DFT results

HSE06 hybrid DFT run on Ag2Mg2AsP in P4mm, 3/3 superlattice finished: average volume per atom = 18 Å³/atom
DFT (PBEsol) run on GaAlCo2Ge2 in Pmc21, 1/1 superlattice finished: average volume per atom = 14 Å³/atom